{"formula": "La–Sc co-doped polar o-phase HfO2 (Pca2_1) with La on 6.25% and Sc on 6.25% of cation sites, compensated by vacancies on 3.12% of O sites", "case": "stress-free, one quasi-random Hf28La2Sc2O62 cell", "xc": "GGA-PBEsol", "remark": "not checked against measurements", "arithmetic mean of the Voigt and Reuss bulk moduli [GPa]": 194, "isotropic aggregate shear modulus, (G_V + G_R)/2 [GPa]": 95}
{"formula": "polar orthorhombic (Pca21) ZrO2 with Y on 9.38% of the cation sites and V on 9.38% of the cation sites", "case": "stress-free, one quasi-random Zr26Y3V3O64 cell", "xc": "DFT-LDA", "remark": "not checked against measurements; uncertain, as one strain is very soft", "arithmetic mean of the Voigt and Reuss bulk moduli [GPa]": 199, "isotropic aggregate shear modulus, (G_V + G_R)/2 [GPa]": 77}
{"formula": "polar Pca2₁ HfO2 with anion-site N at 9.38% and charge-compensating O vacancies at 4.69% of the O sites", "case": "stress-free, Hf32O55N6 cell", "xc": "GGA-PBEsol", "remark": "not checked against measurements", "arithmetic mean of the Voigt and Reuss bulk moduli [GPa]": 222, "isotropic aggregate shear modulus, (G_V + G_R)/2 [GPa]": 97}
{"formula": "monoclinic (P21/c) Hf0.25Zr0.75O2 with uncompensated vacancies on 6.25% of the O sites", "case": "stress-free, one quasi-random Zr24Hf8O60 cell", "xc": "r2SCAN+rVV10", "remark": "not checked against measurements", "arithmetic mean of the Voigt and Reuss bulk moduli [GPa]": 158, "isotropic aggregate shear modulus, (G_V + G_R)/2 [GPa]": 91}
{"formula": "polar orthorhombic (Pca21) ZrO2 with N on 1.56% of the anion sites and F on 1.56% of the anion sites", "case": "stress-free, Zr32O62NF cell", "xc": "HSE06 hybrid DFT", "remark": "not checked against measurements", "arithmetic mean of the Voigt and Reuss bulk moduli [GPa]": 210, "isotropic aggregate shear modulus, (G_V + G_R)/2 [GPa]": 108}
{"formula": "polar orthorhombic (Pca21) Hf0.5Zr0.5O2 with Ga on 3.12% of the cation sites and Ta on 3.12% of the cation sites", "case": "stress-free, one quasi-random Hf15Zr15GaTaO64 cell", "xc": "HSE06 hybrid DFT", "remark": "not checked against measurements", "arithmetic mean of the Voigt and Reuss bulk moduli [GPa]": 202, "isotropic aggregate shear modulus, (G_V + G_R)/2 [GPa]": 108}
{"formula": "polar Pca2₁ phase of ZrO2 with 18.8 cat.% Al and compensating vacancies on 4.69% of O sites", "case": "stress-free, one quasi-random Zr26Al6O61 cell", "xc": "GGA-PBEsol", "remark": "not checked against measurements; the polar phase is strongly distorted", "arithmetic mean of the Voigt and Reuss bulk moduli [GPa]": 172, "isotropic aggregate shear modulus, (G_V + G_R)/2 [GPa]": 70}
{"formula": "Y–Ti co-doped polar o-phase HfO2 (Pca2_1) with Y on 6.25% and Ti on 3.12% of cation sites, compensated by vacancies on 1.56% of O sites", "case": "stress-free, one quasi-random Hf29Y2TiO63 cell", "xc": "r2SCAN meta-GGA", "remark": "not checked against measurements", "arithmetic mean of the Voigt and Reuss bulk moduli [GPa]": 211, "isotropic aggregate shear modulus, (G_V + G_R)/2 [GPa]": 106}
{"formula": "polar orthorhombic (Pca21) ZrO2 with Sc on 3.12% of the cation sites and V on 3.12% of the cation sites", "case": "stress-free, one quasi-random Zr30ScVO64 cell", "xc": "DFT-LDA", "remark": "not checked against measurements", "arithmetic mean of the Voigt and Reuss bulk moduli [GPa]": 208, "isotropic aggregate shear modulus, (G_V + G_R)/2 [GPa]": 102}
{"formula": "Zn/W co-doped tetragonal ZrO2 (P42/nmc) with 3.12% Zn and 3.12% W on the cation sites", "case": "stress-free, one quasi-random Zr30ZnWO64 cell", "xc": "r2SCAN+rVV10", "remark": "not checked against measurements", "arithmetic mean of the Voigt and Reuss bulk moduli [GPa]": 178, "isotropic aggregate shear modulus, (G_V + G_R)/2 [GPa]": 64}
{"formula": "polar Pca2₁ phase of Hf0.5Zr0.5O2 with 3.12 cat.% Zn and compensating vacancies on 1.56% of O sites", "case": "stress-free, one quasi-random Zr16Hf15ZnO63 cell", "xc": "DFT-LDA", "remark": "not checked against measurements", "arithmetic mean of the Voigt and Reuss bulk moduli [GPa]": 221, "isotropic aggregate shear modulus, (G_V + G_R)/2 [GPa]": 106}
{"formula": "polar orthorhombic (Pca21) ZrO2 with Al on 3.12% of the cation sites, Sc on 3.12% of the cation sites and compensating vacancies on 1.56% of the O sites", "case": "stress-free, one quasi-random Zr30AlScO63 cell", "xc": "r2SCAN+rVV10", "remark": "not checked against measurements", "arithmetic mean of the Voigt and Reuss bulk moduli [GPa]": 196, "isotropic aggregate shear modulus, (G_V + G_R)/2 [GPa]": 90}
{"formula": "tetragonal P42/nmc phase of HfO2 with La (3.12% of cation sites) and Sc (3.12% of cation sites), charge-balanced by vacancies on 1.56% of the O sublattice", "case": "stress-free, one quasi-random Hf30LaScO63 cell", "xc": "r2SCAN+rVV10", "remark": "not checked against measurements; the tetragonal cell is distorted, and is tetragonal only on average", "arithmetic mean of the Voigt and Reuss bulk moduli [GPa]": 182, "isotropic aggregate shear modulus, (G_V + G_R)/2 [GPa]": 59}
{"formula": "polar Pca2₁ phase of HfO2 with 3.12 cat.% Ni and compensating vacancies on 1.56% of O sites", "case": "stress-free, one quasi-random Hf31NiO63 cell", "xc": "DFT-LDA", "remark": "not checked against measurements", "arithmetic mean of the Voigt and Reuss bulk moduli [GPa]": 229, "isotropic aggregate shear modulus, (G_V + G_R)/2 [GPa]": 112}
{"formula": "germanium-doped ZrO2 in the polar Pca2_1 phase, Ge on 9.38% of cation sites", "case": "stress-free, one quasi-random Zr29Ge3O64 cell", "xc": "HSE06 hybrid DFT", "remark": "not checked against measurements; the polar phase is strongly distorted; uncertain, as one strain is very soft", "arithmetic mean of the Voigt and Reuss bulk moduli [GPa]": 168, "isotropic aggregate shear modulus, (G_V + G_R)/2 [GPa]": 63}
{"formula": "Dy-doped tetragonal (P42/nmc) Hf0.5Zr0.5O2 with Dy on 6.25% of cation sites and compensating vacancies on 1.56% of O sites", "case": "stress-free, one quasi-random Hf15Zr15Dy2O63 cell", "xc": "r2SCAN+rVV10", "remark": "not checked against measurements", "arithmetic mean of the Voigt and Reuss bulk moduli [GPa]": 199, "isotropic aggregate shear modulus, (G_V + G_R)/2 [GPa]": 71}
{"formula": "polar orthorhombic (Pca21) Hf0.5Zr0.5O2 with Ca on 6.25% of the cation sites and W on 6.25% of the cation sites", "case": "stress-free, one quasi-random Hf14Zr14Ca2W2O64 cell", "xc": "r2SCAN meta-GGA", "remark": "not checked against measurements", "arithmetic mean of the Voigt and Reuss bulk moduli [GPa]": 188, "isotropic aggregate shear modulus, (G_V + G_R)/2 [GPa]": 101}
{"formula": "polar Pca2₁ phase of HfO2 with 18.8 cat.% Dy and compensating vacancies on 4.69% of O sites", "case": "stress-free, one quasi-random Hf26Dy6O61 cell", "xc": "r2SCAN+rVV10", "remark": "not checked against measurements; the polar phase is strongly distorted", "arithmetic mean of the Voigt and Reuss bulk moduli [GPa]": 216, "isotropic aggregate shear modulus, (G_V + G_R)/2 [GPa]": 93}
{"formula": "orthorhombic Pca2_1 ZrO2 doped with Si on 3.12% of the cation sites, with uncompensated vacancies on 1.56% of the O sites", "case": "stress-free, one quasi-random Zr31SiO63 cell", "xc": "GGA-PBEsol", "remark": "not checked against measurements", "arithmetic mean of the Voigt and Reuss bulk moduli [GPa]": 202, "isotropic aggregate shear modulus, (G_V + G_R)/2 [GPa]": 97}
{"formula": "Mg-Ta co-doped m-ZrO2 (P21/c), 3.12 cat% Mg and 6.25 cat% Ta", "case": "stress-free, one quasi-random Zr29Ta2MgO64 cell", "xc": "r2SCAN+rVV10", "remark": "not checked against measurements", "arithmetic mean of the Voigt and Reuss bulk moduli [GPa]": 167, "isotropic aggregate shear modulus, (G_V + G_R)/2 [GPa]": 92}
{"formula": "polar orthorhombic (Pca21) HfO2 with Nb on 6.25% of the cation sites and N on 3.12% of the anion sites", "case": "stress-free, one quasi-random Hf30Nb2O62N2 cell", "xc": "r2SCAN+rVV10", "remark": "not checked against measurements", "arithmetic mean of the Voigt and Reuss bulk moduli [GPa]": 225, "isotropic aggregate shear modulus, (G_V + G_R)/2 [GPa]": 120}
{"formula": "polar orthorhombic HfO2 containing Si on 12.5% of the cation sites in a planar arrangement, adjacent cation planes normal to the a axis being filled in turn", "case": "stress-free, Hf28Si4O64 cell", "xc": "GGA-PBEsol", "remark": "not checked against measurements", "arithmetic mean of the Voigt and Reuss bulk moduli [GPa]": 209, "isotropic aggregate shear modulus, (G_V + G_R)/2 [GPa]": 100}
{"formula": "monoclinic P21/c HfO2 doped with 25% Ti on the cation sites", "case": "stress-free, one quasi-random Hf24Ti8O64 cell", "xc": "r2SCAN+rVV10", "remark": "not checked against measurements", "arithmetic mean of the Voigt and Reuss bulk moduli [GPa]": 180, "isotropic aggregate shear modulus, (G_V + G_R)/2 [GPa]": 95}
{"formula": "vacancy-compensated 12.5 cation% Al-doped HfO2 in the polar Pca21 structure (3.12% of O sites vacant, layer-by-layer dopant filling of adjoining cation planes stacked along a)", "case": "stress-free, Hf28Al4O62 cell", "xc": "HSE06 hybrid DFT", "remark": "not checked against measurements; the polar phase is strongly distorted; uncertain, as one strain is very soft", "arithmetic mean of the Voigt and Reuss bulk moduli [GPa]": 107, "isotropic aggregate shear modulus, (G_V + G_R)/2 [GPa]": 67}